First-principles data

formula, space group, system, method, remark, result
WVC2, Pmm2, +1.2% shear strain between [001] and [100], PET-OMat-S (machine-learned potential), -, energy difference ΔE with respect to the unstrained lattice 0.795 meV atom⁻¹; τ 2.117 GPa
oldhamite (CaS), -, +1.5% biaxial strain in the (001) plane, PET-MAD-S 1.6 (machine-learned potential), -, energy difference ΔE with respect to the unstrained lattice 4.520 meV atom⁻¹; ⟨σ∥⟩ (tension positive) 2.003 GPa
GaTe, -, "sheet, +3% biaxial strain in its plane", MACE-MPA-0+D3(BJ) (machine-learned potential), -, energy difference ΔE with respect to the unstrained lattice 14.01 meV atom⁻¹; mean normal membrane stress (tension positive) 1.934 N/m
Li2HfWO6, R3, +4.5% shear strain between [0001] and [1-100], SevenNet-0 (machine-learned potential), -, energy difference ΔE with respect to the unstrained lattice 5.819 meV atom⁻¹; τ 3.659 GPa
Sc2InN3, P-3m1, +2% biaxial strain in the (0001) plane, LDA, -, energy difference ΔE with respect to the unstrained lattice 13.10 meV atom⁻¹; ⟨σ∥⟩ (tension positive) 9.008 GPa
ordered Cd0.5Zn0.5O, P3m1, +3% biaxial strain in the (0001) plane, SevenNet-0+D3(BJ) (machine-learned potential), -, energy difference ΔE with respect to the unstrained lattice 10.38 meV atom⁻¹; ⟨σ∥⟩ (tension positive) 3.755 GPa
tetragonal K2SnCl6, -, "+3% uniaxial strain along [001], other dimensions held", r²SCAN, -, "energy difference ΔE with respect to the unstrained lattice 1.117 meV atom⁻¹; uniaxial stress (+ tensile, − compressive) 0.636 GPa"
In6As5Sb, P3m1, -1.5% biaxial strain in the (11-20) plane, PET-OMat-S (machine-learned potential), -, energy difference ΔE with respect to the unstrained lattice 3.937 meV atom⁻¹; ⟨σ∥⟩ (tension positive) -1.390 GPa
Ga5InN6, P3m1, +1% biaxial strain in the (0001) plane, PET-MAD-S 1.6 (machine-learned potential), -, energy difference ΔE with respect to the unstrained lattice 2.880 meV atom⁻¹; ⟨σ∥⟩ (tension positive) 3.736 GPa
MgCdZn2Te4, Cm, +0.75% biaxial strain in the (001) plane, LDA, -, energy difference ΔE with respect to the unstrained lattice 0.684 meV atom⁻¹; ⟨σ∥⟩ (tension positive) 0.488 GPa
rutile HfO2, P42/mnm, +3.6% biaxial strain in the (001) plane, MACE-MPA-0 (machine-learned potential), -, energy difference ΔE with respect to the unstrained lattice 33.57 meV atom⁻¹; ⟨σ∥⟩ (tension positive) 11.18 GPa
TiSiC2, P3m1, -0.8% uniaxial strain along [1-100], r²SCAN, doubtful: it includes the strain energy of another functional's geometry, energy difference ΔE with respect to the unstrained lattice 0.176 meV atom⁻¹
wurtzite ZnTe, -, -1.5% biaxial strain in the (0001) plane, r²SCAN, -, energy difference ΔE with respect to the unstrained lattice 4.591 meV atom⁻¹; ⟨σ∥⟩ (tension positive) -1.741 GPa
AlBN2, P3m1, -3% biaxial strain in the (0001) plane, PET-OMAD-S (machine-learned potential), -, energy difference ΔE with respect to the unstrained lattice 27.02 meV atom⁻¹; ⟨σ∥⟩ (tension positive) -18.64 GPa
GeSi2, C2/c, -1.2% biaxial strain in the (001) plane, Tersoff (force field), -, energy difference ΔE with respect to the unstrained lattice 3.906 meV atom⁻¹; ⟨σ∥⟩ (tension positive) -2.535 GPa
ordered Ge0.2Si0.8C, Cm, +3% uniaxial strain along [010], PET-OMAD-S (machine-learned potential), -, "energy difference ΔE with respect to the unstrained lattice 11.55 meV atom⁻¹; uniaxial stress (+ tensile, − compressive) 11.56 GPa"
TiCoCuAl, P4mm, +1% uniaxial strain along [100], PET-OMAD-S (machine-learned potential), -, "energy difference ΔE with respect to the unstrained lattice 0.396 meV atom⁻¹; uniaxial stress (+ tensile, − compressive) 0.980 GPa"
WZ InAs, -, +1.2% biaxial strain in the (11-20) plane, SevenNet-l3i5 (machine-learned potential), -, energy difference ΔE with respect to the unstrained lattice 2.254 meV atom⁻¹; ⟨σ∥⟩ (tension positive) 1.014 GPa
cubic In2Ge2O7, -, -1.2% uniaxial strain along [111], MACE-MPA-0 (machine-learned potential), -, "energy difference ΔE with respect to the unstrained lattice 0.797 meV atom⁻¹; uniaxial stress (+ tensile, − compressive) -2.027 GPa"
HfFeGe, P-62m, -2% biaxial strain in the (10-10) plane, PBEsol, doubtful, energy difference ΔE with respect to the unstrained lattice 12.01 meV atom⁻¹
ordered AlAs0.5Sb0.5, R3m, +1% biaxial strain in the (11-20) plane, PBE, -, energy difference ΔE with respect to the unstrained lattice 1.858 meV atom⁻¹; ⟨σ∥⟩ (tension positive) 1.153 GPa
RuPd2Ni3Si3, Amm2, "+3% biaxial strain in the (001) plane, other dimensions held", SevenNet-l3i5 (machine-learned potential), -, energy difference ΔE with respect to the unstrained lattice 28.85 meV atom⁻¹; ⟨σ∥⟩ (tension positive) 11.42 GPa
AgCuO, Cmme, -1% uniaxial strain along [001], PBEsol, -, "energy difference ΔE with respect to the unstrained lattice 0.090 meV atom⁻¹; uniaxial stress (+ tensile, − compressive) -0.069 GPa"
NiBi2, C2/m, "-2.4% biaxial strain in the (001) plane, other dimensions held", SevenNet-0 (machine-learned potential), -, energy difference ΔE with respect to the unstrained lattice 10.64 meV atom⁻¹; ⟨σ∥⟩ (tension positive) -3.248 GPa
Cd6S3SeTe2, P3m1, +1.5% uniaxial strain along [11-20], Stillinger-Weber (force field), -, "energy difference ΔE with respect to the unstrained lattice 1.366 meV atom⁻¹; uniaxial stress (+ tensile, − compressive) 1.062 GPa"
Sc2GaAlO6, R3, "+3% biaxial strain in the (0001) plane, other dimensions held", PBEsol, -, energy difference ΔE with respect to the unstrained lattice 27.74 meV atom⁻¹; ⟨σ∥⟩ (tension positive) 13.85 GPa
NbTi3O8, C2/m, -1.2% biaxial strain in the (100) plane, r²SCAN, -, energy difference ΔE with respect to the unstrained lattice 3.148 meV atom⁻¹; ⟨σ∥⟩ (tension positive) -3.694 GPa
FeO, Fm-3m, +1% biaxial strain in the (001) plane, PET-OMat-S (machine-learned potential), -, energy difference ΔE with respect to the unstrained lattice -1.624 meV atom⁻¹; ⟨σ∥⟩ (tension positive) -2.231 GPa
cubic K2SiF6, -, +3% uniaxial strain along [111], LDA, -, "energy difference ΔE with respect to the unstrained lattice 1.045 meV atom⁻¹; uniaxial stress (+ tensile, − compressive) 1.113 GPa"
Fe2CoPd, P4/mmm, -2.4% uniaxial strain along [001], SevenNet-l3i5 (machine-learned potential), doubtful: it relaxed to a cell whose proportions differ from the given one's by over 8%, "energy difference ΔE with respect to the unstrained lattice 1.801 meV atom⁻¹; uniaxial stress (+ tensile, − compressive) -1.628 GPa"
ordered AlAs0.5P0.5, P3m1, +1.5% biaxial strain in the (10-10) plane, SevenNet-0 (machine-learned potential), -, energy difference ΔE with respect to the unstrained lattice 4.264 meV atom⁻¹; ⟨σ∥⟩ (tension positive) 2.049 GPa
La2Y3LuO9, Cm, "-3% biaxial strain in the (100) plane, other dimensions held", PBE, -, energy difference ΔE with respect to the unstrained lattice 31.18 meV atom⁻¹; ⟨σ∥⟩ (tension positive) -11.71 GPa